First-principles data

| Formula | Symmetry | Case | Functional | E_vac − E_F [eV] |
|---|---|---|---|---|
| Co8Pt | I4/mmm | (211) surface | r2SCAN | 4.6 |
| TiPdPb | Pnma | (101) surface | PBEsol | 4.1 |